Calculations on the reaction Hf(MeCp)N* → Hf(MeCp)* + N* on Hf/N-terminated HfN(100) with r2SCAN+rVV10//rev-vdW-DF2 (remark: this method puts whole depositions too far uphill) yield a reaction energy at infinite separation of the adsorbed species of 2.38 eV.